At the PBEsol level, WVSi$_2$ (space group P$\bar{6}$m2) shows a density of states within about 0.2 eV of the Fermi level of 0.604 states/eV per atom, a mean Fermi velocity of 3.705 10⁵ m/s, a shear modulus (Hill average) of 62.26 GPa, a Young's modulus (Hill average) of 169.5 GPa, an elastic constant C11 of 217.0 GPa and an elastic constant C12 of 174.7 GPa.
According to r2SCAN+rVV10, SrZnPd2Ga (space group I-4m2) has a density of states within about 0.2 eV of the Fermi level of 0.395 states/eV per atom.
At the r²SCAN level, BaZnGa$_2$Al (space group I$\bar{4}$m2) (-1% [001] uniaxial strain) shows a density of states within about 0.2 eV of the Fermi level of 0.332 states/eV per atom, an energy relative to the unstrained cell of 0.490 meV/atom and a uniaxial stress, positive in tension of -0.723 GPa.
According to BLYP, Ca$_3$CuAg$_2$ (space group P4/mmm) has a density of states within about 0.2 eV of the Fermi level of 0.834 states/eV per atom.